First-principles data

1. gas-phase electron-impact dissociative ionization ZrH2Cl + e⁻ → H⁺ + ZrHCl + 2e⁻: B2GP-PLYP-D3(BJ)//ωB97X-D3(BJ) (remark: not checked against measurements; a structure keeps a stray imaginary mode) thermochemical reaction threshold ΔE(0 K) 16.64 eV
2. gas-phase dissociative ionization e⁻ + SiMe(CF3) → SiMe + CF3⁺ + 2 e⁻: r²SCAN-D4//ωB97X-D3(BJ) (remark: not checked against measurements) thermochemical reaction threshold ΔE(0 K) 12.00 eV
3. dissociative electron capture by gaseous SiCl2(CO) to give SiCl(CO) + Cl⁻: CCSD(T)//ωB97X-D3(BJ) (remark: not checked against measurements) thermochemical reaction threshold ΔE(0 K) 0.36 eV
4. gas-phase dissociative electron attachment e⁻ + nacnac → CH3NC(CH3)CHCCH3⁻ + NMe, parent molecule: the neutral radical of the N,N'-dimethyl-2,4-pentanediiminato ligand: ωB97M-V//ωB97X-D3(BJ) (remark: not checked against measurements) thermochemical reaction threshold ΔE(0 K) 2.86 eV
5. gas-phase ion-pair formation e⁻ + AlCl2(NEtMe) → AlCl(NEtMe)⁺ (rearranged) + Cl⁻ + e⁻: PBE0-D3(BJ)//ωB97X-D3(BJ) (remark: not checked against measurements) thermochemical reaction threshold ΔE(0 K) 8.07 eV
6. electron-induced ion-pair dissociation of gaseous Pt(CO)2(PH3) into PH3⁺ and Pt(CO)2⁻: CCSD(T)//ωB97X-D3(BJ) (remark: not checked against measurements) thermochemical reaction threshold ΔE(0 K) 9.77 eV
7. SiFCl2⁺ + Br + 2e⁻ channel in electron ionization of gaseous SiFCl2Br: PBE0-D3(BJ)//ωB97X-D3(BJ) (remark: not checked against measurements) thermochemical reaction threshold ΔE(0 K) 12.21 eV
8. gas-phase ion-pair formation e⁻ + ZnHEt → ZnEt⁺ + H⁻ + e⁻: B2GP-PLYP-D3(BJ)//ωB97X-D3(BJ) (remark: not checked against measurements) thermochemical reaction threshold ΔE(0 K) 9.63 eV
9. dissociative electron capture by gaseous CF3CH2OH to give CF3CHOH + H⁻, parent molecule: 2,2,2-trifluoroethanol: B2GP-PLYP-D3(BJ)//ωB97X-D3(BJ) (remark: not checked against measurements) thermochemical reaction threshold ΔE(0 K) 3.48 eV
10. gas-phase dissociative ionization e⁻ + Hdmae → dmae⁺ (rearranged) + H + 2 e⁻, parent molecule: 2-dimethylaminoethanol, dmae: 2-dimethylaminoethoxyl radical: ωB97M-V//ωB97X-D3(BJ) thermochemical reaction threshold ΔE(0 K) 9.25 eV
11. reaction Nb(SH)4(g) + e⁻ → Nb(SH)3⁺(g) + SH(g) + 2e⁻: r²SCAN-D4//ωB97X-D3(BJ) (remark: not checked against measurements) thermochemical reaction threshold ΔE(0 K) 10.79 eV
12. the gas-phase ion-pair formation e⁻ + AsH2Me → AsH2⁻ + CH3⁺ + e⁻: ωB97M-V//ωB97X-D3(BJ) (remark: not checked against measurements) thermochemical reaction threshold ΔE(0 K) 11.19 eV
13. gas-phase dissociative electron attachment e⁻ + TeH(OSiMe3) → TeH⁻ + OSiMe3: ωB97M-V//ωB97X-D3(BJ) (remark: not checked against measurements) thermochemical reaction threshold ΔE(0 K) 0.61 eV
14. electron-impact fragmentation of AsH2(OH) gas into the positive ion AsH2⁺ and the negative ion OH⁻: CCSD(T)//ωB97X-D3(BJ) (remark: not checked against measurements) thermochemical reaction threshold ΔE(0 K) 10.84 eV
15. gas-phase ion-pair formation e⁻ + Al(EtCp)Me2 → AlMe2⁺ + EtCp⁻ + e⁻: B2GP-PLYP-D3(BJ)//ωB97X-D3(BJ) (remark: not checked against measurements) thermochemical reaction threshold ΔE(0 K) 7.72 eV
16. gas-phase dissociative ionization e⁻ + ZnCl(dmp) → Zn(dmp)⁺ + Cl + 2 e⁻, dmp: 3-dimethylaminopropyl: B2GP-PLYP-D3(BJ)//ωB97X-D3(BJ) (remark: not checked against measurements) thermochemical reaction threshold ΔE(0 K) 10.46 eV
17. gas-phase dissociative electron attachment e⁻ + c-C3F6O → C3F5O (SMILES FC(F)(F)[C]1OC1(F)F) + F⁻, parent molecule: hexafluoropropylene oxide: B2GP-PLYP-D3(BJ)//ωB97X-D3(BJ) (remark: not checked against measurements) thermochemical reaction threshold ΔE(0 K) 1.59 eV
18. gas-phase dissociative ionization e⁻ + LuMe → Lu⁺ + CH3 + 2 e⁻: PBE0-D3(BJ)//ωB97X-D3(BJ) (remark: not checked against measurements) thermochemical reaction threshold ΔE(0 K) 8.64 eV
19. electron-impact fragmentation of Al(SiH3)2 gas into the positive ion Al(SiH3)⁺ and the negative ion SiH3⁻: ωB97M-V//ωB97X-D3(BJ) (remark: not checked against measurements) thermochemical reaction threshold ΔE(0 K) 7.44 eV
20. the gas-phase dissociative ionization e⁻ + MoH(CO)3 → Mo(CO)3 + H⁺ + 2 e⁻: PBE0-D3(BJ)//ωB97X-D3(BJ) (remark: not checked against measurements) thermochemical reaction threshold ΔE(0 K) 15.29 eV
21. WF4Cl⁺ + F + 2e⁻ channel in electron ionization of gaseous WF5Cl: ωB97M-V//ωB97X-D3(BJ) (remark: not checked against measurements) thermochemical reaction threshold ΔE(0 K) 13.53 eV
22. gas-phase dissociative ionization e⁻ + SiCpCl → SiCl⁺ + Cp + 2 e⁻: B2GP-PLYP-D3(BJ)//ωB97X-D3(BJ) (remark: not checked against measurements) thermochemical reaction threshold ΔE(0 K) 10.50 eV
23. gas-phase dissociative electron attachment e⁻ + SiMe2F(NHSiMe3) → SiMeF(NHSiMe3)⁻ + CH3: PBE0-D3(BJ)//ωB97X-D3(BJ) (remark: not checked against measurements) thermochemical reaction threshold ΔE(0 K) 2.73 eV
24. gas-phase electron-impact dissociative ionization FeF3 + e⁻ → F⁺ + FeF2 + 2e⁻: r²SCAN-D4//ωB97X-D3(BJ) (remark: not checked against measurements) thermochemical reaction threshold ΔE(0 K) 21.46 eV
25. gas-phase dissociative electron attachment e⁻ + MoO2Cl2(NHMe2) → MoO2Cl(NHMe2)⁻ + Cl: r²SCAN-D4//ωB97X-D3(BJ) (remark: not checked against measurements) thermochemical reaction threshold ΔE(0 K) 2.58 eV
26. gas-phase dissociative electron attachment e⁻ + SiH3(dmae) → SiH2(dmae) + H⁻, dmae: 2-dimethylaminoethoxo: CCSD(T)//ωB97X-D3(BJ) (remark: not checked against measurements) thermochemical reaction threshold ΔE(0 K) 3.13 eV
27. gas-phase dissociative ionization e⁻ + NEtMe2 → CH2NMe2⁺ + CH3 + 2 e⁻, parent molecule: ethyldimethylamine: B2GP-PLYP-D3(BJ)//ωB97X-D3(BJ) (remark: this method's mean absolute error is over its lab check's limit) thermochemical reaction threshold ΔE(0 K) 8.77 eV
28. dissociative electron capture by gaseous MoO2ClI to give MoO2Cl + I⁻: CCSD(T)//ωB97X-D3(BJ) (remark: not checked against measurements; some of this molecule's thresholds have a large triples correction) thermochemical reaction threshold ΔE(0 K) -0.09 eV
29. reaction WO(NH2)2(g) + e⁻ → WO(NH2)⁺(g) + NH2(g) + 2e⁻: PBE0-D3(BJ)//ωB97X-D3(BJ) (remark: not checked against measurements; a ground state's spin is unsure) thermochemical reaction threshold ΔE(0 K) 12.10 eV
30. reaction ClF2(g) + e⁻ → ClF⁺(g) + F⁻(g) + e⁻: CCSD(T)//ωB97X-D3(BJ) (remark: not checked against measurements) thermochemical reaction threshold ΔE(0 K) 9.83 eV
31. gas-phase dissociative ionization e⁻ + MoCl2(NMe2) → MoCl(NMe2) + Cl⁺ + 2 e⁻: CCSD(T)//ωB97X-D3(BJ) (remark: not checked against measurements) thermochemical reaction threshold ΔE(0 K) 17.17 eV
32. formation of the SiH2ClSiH2⁺/H⁻ ion pair (cation rearranged) in electron collisions with free Si2H5Cl molecules, parent molecule: chlorodisilane: B2GP-PLYP-D3(BJ)//ωB97X-D3(BJ) (remark: not checked against measurements) thermochemical reaction threshold ΔE(0 K) 10.39 eV